{"compound": "Mg4B7F", "space_group": "P-3m1", "method": "anisotropic Eliashberg theory in r²SCAN", "anisotropic Eliashberg Tc (r2SCAN) [K]": 37.1}
{"compound": "MgHfWO6", "space_group": "R3", "method": "r²SCAN", "maximum thickness-extensional electromechanical coupling k_t² [%]": 11.4, "d33,max [pC/N]": 14.8, "highest longitudinal piezoelectric stress constant [C/m²]": 2.75, "largest transverse piezoelectric stress coefficient e31,f of a film clamped in plane [C/m²]": 2.39, "maximum longitudinal piezoelectric voltage coefficient [mV m/N]": 52.5, "maximum energy harvesting figure of merit e31,f²/ε [GPa]": 22.2}
{"compound": "Co2AlRh3S8", "space_group": "R-3m", "system": "(10-10)-oriented surface", "method": "r²SCAN+rVV10", "surface energy σ [J m⁻²]": 1.40}
{"compound": "Cu2ZnNiO4", "space_group": "P4122", "method": "HSEsol", "net magnetic moment μ [μ_B/atom]": 0.00}
{"compound": "Na2AgAlSb2", "space_group": "P-4m2", "method": "GGA-PBEsol", "mass density [g/cm³]": 4.80, "ΔE vs. competing phases [meV atom⁻¹]": 43, "D(EF) [per eV per atom]": 0.08}
{"compound": "V2MoRu", "space_group": "Fm-3m", "system": "spin-orbit: if heavy", "method": "r²SCAN", "300 K resistivity of 8-nm-wide square nanowires from r2SCAN, corrected for spin-orbit interaction where applicable [micro-ohm cm]": 34.7}
{"compound": "TeSeO4", "space_group": "Cc", "method": "r²SCAN+rVV10", "mass density [g/cm³]": 4.95, "ΔE vs. competing phases [meV atom⁻¹]": -5, "cohesive energy [eV atom⁻¹]": 3.72, "experimental value": "density 4.927 g/cm³ (X-ray diffraction)"}
{"compound": "In2HfO5", "space_group": "Pnma", "method": "r²SCAN", "ΔEf [eV atom⁻¹]": -2.47}